Calculations on substitutional C on the O site in rutile germanium dioxide (charge -1, 1 unpaired electron, no free-carrier scattering, averaged over directions) with r2SCAN + T-matrix and Boltzmann transport (remark: this method missed its lab check on dopants that give free carriers; the defect's scattering is probably a little low; leaves out scattering by the defect's spin or reorientation) yield a lattice thermal conductivity κL (300 K, 1e17 defects/cm³) of 53.5 W/m·K, a lattice thermal conductivity at 300 K for a defect concentration of 1 × 10¹⁸ cm⁻³ of 53.5 W/m·K, a phonon thermal conductivity at 300 K and a defect density of 1 × 10¹⁹ cm⁻³ of 53.0 W/m·K, a phonon thermal conductivity at 300 K and a defect density of 1 × 10²⁰ cm⁻³ of 48.9 W/m·K and a κL at 300 K with 1 × 10²¹ defects/cm³ of 33.3 W/m·K.
With r2SCAN + T-matrix and Boltzmann transport, we obtain for substitutional S on the Sb site in aluminum antimonide (F-43m) (charge +1, no free-carrier scattering, 1e20 defects/cm³) (remark: this method missed its lab check on dopants that give free carriers; the defect's scattering is probably a little low) a lattice thermal conductivity at 300 K with a boundary scattering length of 20 nm of 4.57 W/m·K, a lattice thermal conductivity at 300 K with a boundary scattering length of 100 nm of 9.73 W/m·K and a lattice thermal conductivity at 300 K with a boundary scattering length of 1000 nm of 19.3 W/m·K.
Calculations on substitutional Li on the C site in 4H-silicon carbide (P63mc) (4H polytype, quasi-cubic (k) C site, charge +1, Li relaxed off the site, like an interstitial beside a vacancy, no free-carrier scattering, 1e20 defects/cm³, averaged over directions) with PBEsol (partly with r2SCAN force constants) + T-matrix and Boltzmann transport (remark: the same calculation in r2SCAN missed its lab check on dopants that give free carriers; from a small supercell, whose images affect the defect strongly; sensitive to a small gap between the defect's levels) yield a κ_lat at 300 K with the defects modeled as pure mass disorder of 420 W/m·K.
Calculations on substitutional vanadium on the In site in hexagonal indium nitride (charge +2, no free-carrier scattering, averaged over directions) with PBEsol (partly with r2SCAN force constants) + T-matrix and Boltzmann transport (remark: the same calculation in r2SCAN missed its lab check on dopants that give free carriers; the defect's scattering is probably a little low; the change in the bonds probably reaches beyond the atoms calculated; from a small supercell, whose images affect the defect strongly; the host's gap nearly or wholly closes in this functional) yield a lattice thermal conductivity κL (300 K, 1e17 defects/cm³) of 112 W/m·K, a lattice thermal conductivity at 300 K for a defect concentration of 1 × 10¹⁸ cm⁻³ of 109 W/m·K, a phonon thermal conductivity at 300 K and a defect density of 1 × 10¹⁹ cm⁻³ of 93.7 W/m·K, a phonon thermal conductivity at 300 K and a defect density of 1 × 10²⁰ cm⁻³ of 55.7 W/m·K and a κL at 300 K with 1 × 10²¹ defects/cm³ of 22.2 W/m·K.
With r2SCAN + T-matrix and Boltzmann transport, we obtain for an interstitial Si atom in bixbyite indium oxide (Ia-3) (charge +4, no free-carrier scattering) (remark: this method missed its lab check on dopants that give free carriers; the defect's scattering is probably a little low; rough, as it's largely extrapolated to long waves) a κL at 300 K with 1 × 10²¹ defects/cm³ of 4.15 W/m·K.
Calculations on Pt on Al's site in wurtzite AlN (P63mc) (charge +1, 2 unpaired electrons, no free-carrier scattering, 1e20 defects/cm³, averaged over directions) with PBEsol (partly with r2SCAN force constants) + T-matrix and Boltzmann transport (remark: the same calculation in r2SCAN missed its lab check on dopants that give free carriers; the defect's scattering is probably a little low; leaves out scattering by the defect's spin or reorientation) yield a phonon thermal conductivity at 300 K with defect-induced force-constant changes but no mass difference of 144 W/m·K.
Calculations on an interstitial Fe atom in wurtzite gallium nitride (P63mc) (charge +2, 4 unpaired electrons, no free-carrier scattering, 1e20 defects/cm³, averaged over directions) with PBEsol (partly with r2SCAN force constants) + T-matrix and Boltzmann transport (remark: the same calculation in r2SCAN missed its lab check on dopants that give free carriers; the defect's scattering is probably a little low; leaves out scattering by the defect's spin or reorientation) yield a lattice thermal conductivity at 300 K with defect scattering from force-constant changes only (defect mass neglected) of 92.4 W/m·K.
With HSE06 (partly with r2SCAN force constants) + T-matrix and Boltzmann transport, we obtain for substitutional P on the Se site in zinc-blende ZnSe (charge -1, no free-carrier scattering, 1e20 defects/cm³) (remark: the same calculation in r2SCAN missed its lab check on dopants that give free carriers; the defect's scattering is probably a little low) a phonon thermal conductivity at 300 K with defect-induced force-constant changes but no mass difference of 16.4 W/m·K.
With r2SCAN + T-matrix and Boltzmann transport, we obtain for substitutional Fe on the Ga site in corundum-type gallium oxide (charge +2, 3 unpaired electrons, no free-carrier scattering, 1e20 defects/cm³, averaged over directions) (remark: this method missed its lab check on dopants that give free carriers; the defect's scattering is probably a little low; leaves out scattering by the defect's spin or reorientation) a lattice thermal conductivity at 300 K with a boundary scattering length of 20 nm of 5.48 W/m·K, a lattice thermal conductivity at 300 K with a boundary scattering length of 100 nm of 8.35 W/m·K and a lattice thermal conductivity at 300 K with a boundary scattering length of 1000 nm of 12.3 W/m·K.
Calculations on Ir on Ge's site in diamond-cubic Ge (Fd-3m) (neutral, 1 unpaired electron, 1e20 defects/cm³) with r2SCAN + T-matrix and Boltzmann transport (remark: this method missed its lab check; leaves out scattering by the defect's spin or reorientation) yield a κ_lat at 300 K with the defects modeled as pure mass disorder of 40.1 W/m·K and a phonon thermal conductivity at 300 K with defect-induced force-constant changes but no mass difference of 34.2 W/m·K.
With HSE06 (partly with r2SCAN force constants) + T-matrix and Boltzmann transport, we obtain for substitutional Hf on the Mg site in magnesium oxide (Fm-3m) (charge +1, 1 unpaired electron, no free-carrier scattering, 1e20 defects/cm³) (remark: the same calculation in r2SCAN missed its lab check on dopants that give free carriers; leaves out scattering by the defect's spin or reorientation) a κ_lat at 300 K with the defects modeled as pure mass disorder of 42.5 W/m·K.
With HSE06 (partly with r2SCAN force constants) + T-matrix and Boltzmann transport, we obtain for substitutional Br on the O site in indium gallium zinc oxide (R3m) (ordered model, (1 Ga + 3 Zn)-coordinated O site, charge +1, no free-carrier scattering, 1e20 defects/cm³, averaged over directions) (remark: the same calculation in r2SCAN missed its lab check on dopants that give free carriers; the defect's scattering is probably a little low; the real, disordered material conducts heat much less well) a lattice thermal conductivity at 300 K with a boundary scattering length of 20 nm of 4.91 W/m·K, a lattice thermal conductivity at 300 K with a boundary scattering length of 100 nm of 7.95 W/m·K and a lattice thermal conductivity at 300 K with a boundary scattering length of 1000 nm of 12.8 W/m·K.
With HSE06 (partly with r2SCAN force constants) + T-matrix and Boltzmann transport, we obtain for Ni on Ga's site in zinc-blende GaAs (F-43m) (neutral, 3 unpaired electrons, 1e20 defects/cm³) (remark: the same calculation in r2SCAN missed its lab check; leaves out scattering by the defect's spin or reorientation; from a small supercell, whose images affect the defect strongly) a κ_lat at 300 K with the defects modeled as pure mass disorder of 45.6 W/m·K and a phonon thermal conductivity at 300 K with defect-induced force-constant changes but no mass difference of 28.9 W/m·K.
With PBEsol (partly with r2SCAN force constants) + T-matrix and Boltzmann transport, we obtain for substitutional As on the O site in monoclinic zirconia (P21/c) (threefold O site, charge +5, As relaxed off the site, like an interstitial beside a vacancy, no free-carrier scattering, 1e20 defects/cm³, averaged over directions) (remark: the same calculation in r2SCAN missed its lab check on dopants that give free carriers; the host's anharmonic force constants fit less well than usual) a κ_lat at 300 K with the defects modeled as pure mass disorder of 9.95 W/m·K.
Calculations on an interstitial Na atom in carbon (Fd-3m) (charge -1, no free-carrier scattering, 1e20 defects/cm³) with PBEsol (partly with r2SCAN force constants) + T-matrix and Boltzmann transport (remark: the same calculation in r2SCAN missed its lab check on dopants that give free carriers; from a small supercell, whose images affect the defect strongly) yield a lattice thermal conductivity at 300 K with a boundary scattering length of 20 nm of 55.2 W/m·K, a lattice thermal conductivity at 300 K with a boundary scattering length of 100 nm of 121 W/m·K and a lattice thermal conductivity at 300 K with a boundary scattering length of 1000 nm of 204 W/m·K.
With HSE06 (partly with r2SCAN force constants) + T-matrix and Boltzmann transport, we obtain for an interstitial As atom in wurtzite beryllium oxide (charge +3, no free-carrier scattering, averaged over directions) (remark: the same calculation in r2SCAN missed its lab check on dopants that give free carriers; the defect's scattering is probably a little low) a lattice thermal conductivity κL (300 K, 1e17 defects/cm³) of 381 W/m·K, a lattice thermal conductivity at 300 K for a defect concentration of 1 × 10¹⁸ cm⁻³ of 366 W/m·K, a phonon thermal conductivity at 300 K and a defect density of 1 × 10¹⁹ cm⁻³ of 272 W/m·K, a phonon thermal conductivity at 300 K and a defect density of 1 × 10²⁰ cm⁻³ of 97.4 W/m·K and a κL at 300 K with 1 × 10²¹ defects/cm³ of 25.3 W/m·K.
With HSE06 (partly with r2SCAN force constants) + T-matrix and Boltzmann transport, we obtain for substitutional P on the O site in monoclinic hafnium oxide (P21/c) (threefold O site, charge -1, P relaxed off the site, no free-carrier scattering, 1e20 defects/cm³, averaged over directions) (remark: the same calculation in r2SCAN missed its lab check on dopants that give free carriers; the defect's scattering is probably a little low; the host's anharmonic force constants fit less well than usual) a lattice thermal conductivity at 300 K with a boundary scattering length of 20 nm of 4.46 W/m·K, a lattice thermal conductivity at 300 K with a boundary scattering length of 100 nm of 6.49 W/m·K and a lattice thermal conductivity at 300 K with a boundary scattering length of 1000 nm of 8.87 W/m·K.
Calculations on interstitial Co in cubic BAs (F-43m) (charge +1, 2 unpaired electrons, no free-carrier scattering, 1e20 defects/cm³) with HSE06 (partly with r2SCAN force constants) + T-matrix and Boltzmann transport (remark: the same calculation in r2SCAN missed its lab check on dopants that give free carriers; leaves out scattering by the defect's spin or reorientation; from a small supercell, whose images affect the defect strongly) yield a lattice thermal conductivity at 300 K with a boundary scattering length of 20 nm of 17.7 W/m·K, a lattice thermal conductivity at 300 K with a boundary scattering length of 100 nm of 43.6 W/m·K and a lattice thermal conductivity at 300 K with a boundary scattering length of 1000 nm of 86.5 W/m·K.
With HSE06 (partly with r2SCAN force constants) + T-matrix and Boltzmann transport, we obtain for substitutional S on the O site in sapphire (alumina) (charge +4, S relaxed off the site, like an interstitial beside a vacancy, no free-carrier scattering, 1e20 defects/cm³) (remark: the same calculation in r2SCAN missed its lab check on dopants that give free carriers; the defect's scattering is probably a little low) a κL (⊥ c, 300 K) of 22.9 W/m·K and a phonon thermal conductivity parallel to the c-axis at T = 300 K of 23.5 W/m·K.
With r2SCAN + T-matrix and Boltzmann transport, we obtain for an interstitial C atom in zinc-blende boron phosphide (F-43m) (neutral, 1e20 defects/cm³) (remark: this method missed its lab check) a lattice thermal conductivity at 300 K with a boundary scattering length of 20 nm of 25.6 W/m·K, a lattice thermal conductivity at 300 K with a boundary scattering length of 100 nm of 52.8 W/m·K and a lattice thermal conductivity at 300 K with a boundary scattering length of 1000 nm of 82.7 W/m·K.
With PBEsol (partly with r2SCAN force constants) + T-matrix and Boltzmann transport, we obtain for substitutional Sb on the Te site in cubic zinc telluride (charge -1, no free-carrier scattering, 1e20 defects/cm³) (remark: the same calculation in r2SCAN missed its lab check on dopants that give free carriers; the defect's scattering is probably a little low; the change in the bonds probably reaches beyond the atoms calculated) a lattice thermal conductivity at 300 K with a boundary scattering length of 20 nm of 2.76 W/m·K, a lattice thermal conductivity at 300 K with a boundary scattering length of 100 nm of 5.96 W/m·K and a lattice thermal conductivity at 300 K with a boundary scattering length of 1000 nm of 12.7 W/m·K.